Computed values

monoclinic HfO2, Zr_Hf–Sc_Hf, charge +1, spin 1, about C1 symmetry, nucleus: Hf with 7 O at 2.04 to 2.24 Å, 2.16 Å from the atom with the most spin; HSE06 (remark: the isotropic part lacks core polarization); smallest-magnitude principal value of the ¹⁷⁷Hf hyperfine tensor -8.42 MHz; hafnium-177 hyperfine interaction tensor eigenvalue with the middle absolute value -8.64 MHz; principal component of A(¹⁷⁷Hf) with the largest absolute value -9.75 MHz
HfZrO4 [Pc], Sr on Hf's site, polar orthorhombic phase, Hf and Zr in alternate (001) planes, charge -1, spin 1/2, about C1 symmetry, nucleus: Hf with 7 O at 2.04 to 2.25 Å, 3.15 Å from the atom with the most spin; HSE06 (remark: this charge is never the stable one; the isotropic part lacks core polarization); smallest-magnitude principal value of the ¹⁷⁷Hf hyperfine tensor -5.81 MHz; hafnium-177 hyperfine interaction tensor eigenvalue with the middle absolute value -5.88 MHz; principal component of A(¹⁷⁷Hf) with the largest absolute value -6.63 MHz